Relaxed structures from a DFT study of these cases:
- a layer of atomic F on the Mo(110) surface; 10.7 F atoms/nm²
- subsurface interstitial F under the Mo(110) surface

They can include metastable forms, forms that only their symmetry keeps from distorting, and reference structures, such as a clean host or a free molecule. Many lattices were held, and may come from another functional. Learned potentials proposed many of the starting structures, and made any amorphous part.

A slab (6 F and 48 Mo atoms), relaxed in rev-vdW-DF2 with the first 16 atoms held:
54
Lattice="7.7127 0 0 -2.5709 7.2716 0 0 0 24.6" pbc="T T F"
Mo 0 0 5.5
Mo 2.571 0.909 5.5
Mo 5.142 1.818 5.5
Mo 0 2.727 5.5
Mo 2.571 3.636 5.5
Mo 5.142 4.545 5.5
Mo 0 5.454 5.5
Mo 2.571 6.363 5.5
Mo 3.856 0 7.727
Mo 6.427 0.909 7.727
Mo 1.286 1.818 7.727
Mo 3.856 2.727 7.727
Mo -1.286 3.636 7.727
Mo 1.286 4.545 7.727
Mo 3.856 5.454 7.727
Mo -1.286 6.363 7.727
Mo 7.706 0.006 9.946
Mo 2.589 0.935 9.93
Mo 0.004 5.449 9.943
Mo 5.139 1.816 9.968
Mo -0.001 2.724 9.977
Mo 2.569 3.634 9.969
Mo 5.133 4.533 9.961
Mo 2.569 6.36 9.975
Mo -1.216 6.449 11.978
Mo 3.859 0.011 12.207
Mo 6.423 0.897 12.222
Mo 1.274 1.821 12.231
Mo 3.84 2.712 12.214
Mo 6.416 3.591 12.177
Mo 1.273 4.535 12.217
Mo 3.807 5.43 12.18
F -1.722 5.872 13.858
Mo 2.553 0.911 14.529
Mo 5.093 1.801 14.477
Mo -0.045 2.769 14.52
Mo 2.546 3.619 14.491
Mo 0.187 5.432 14.543
Mo 2.597 6.359 14.506
Mo 7.594 0.227 14.684
Mo 4.967 4.314 14.674
Mo 3.922 0.14 16.713
Mo 3.796 2.659 16.692
Mo 1.254 4.545 16.675
Mo 3.836 5.562 16.743
Mo 6.355 0.903 16.762
Mo 1.354 2.016 16.756
Mo -1.149 3.821 16.764
Mo -1.299 6.313 16.802
F 2.232 0.319 18.194
F -0.535 2.169 18.226
F 4.665 3.854 18.171
F 2.074 5.689 18.233
F 4.79 6.735 18.255

A slab (6 F and 48 Mo atoms), relaxed in rev-vdW-DF2 with the first 16 atoms held:
54
Lattice="7.7127 0 0 -2.5709 7.2716 0 0 0 24.6" pbc="T T F"
Mo 0 0 5.5
Mo 2.571 0.909 5.5
Mo 5.142 1.818 5.5
Mo 0 2.727 5.5
Mo 2.571 3.636 5.5
Mo 5.142 4.545 5.5
Mo 0 5.454 5.5
Mo 2.571 6.363 5.5
Mo 3.856 0 7.727
Mo 6.427 0.909 7.727
Mo 1.286 1.818 7.727
Mo 3.856 2.727 7.727
Mo -1.286 3.636 7.727
Mo 1.286 4.545 7.727
Mo 3.856 5.454 7.727
Mo -1.286 6.363 7.727
Mo 0.003 0.002 9.966
Mo 2.576 0.906 9.954
Mo 5.141 1.812 9.952
Mo 0.002 2.728 9.955
Mo 2.576 3.634 9.952
Mo 5.144 4.548 9.953
Mo -0.003 5.455 9.962
Mo 2.573 6.36 9.965
Mo 3.862 0.008 12.19
Mo 6.428 0.909 12.182
Mo 1.292 1.815 12.196
Mo 3.866 2.75 12.18
Mo 6.411 3.616 12.165
Mo 1.29 4.541 12.184
Mo 3.856 5.451 12.186
Mo -1.293 6.357 12.183
Mo -0.003 5.317 14.314
Mo 2.589 0.997 14.366
Mo 5.153 1.823 14.436
Mo -0.009 2.68 14.406
Mo 2.608 3.678 14.438
Mo 2.547 6.393 14.436
Mo 5.132 7.232 14.437
Mo 5.12 4.569 14.493
F -0.165 6.743 15.895
Mo 6.474 0.803 16.586
Mo 1.326 2.018 16.635
Mo 1.19 4.354 16.604
Mo 3.896 2.627 16.661
Mo -1.297 3.736 16.658
Mo 3.676 5.602 16.797
Mo 4.097 0.323 16.867
Mo -1.61 6.008 17.108
F 0.077 1.296 18.184
F 2.122 5.268 18.227
F 5.15 3.175 18.269
F -0.061 6.996 18.259
F 4.784 5.8 18.622
